a (010)-oriented RbCuBr3 surface in Pbcn (6.1 Å thick film) was studied in LDA (remark: not the ground state; doubtful), where its work function equals 5.06 eV. Within GGA-PBEsol, α-V2O5 in Pmmn is found to have an E_f of -2.34 eV/atom. Experiment gives it a formation enthalpy of -2.31 eV/atom (298 K).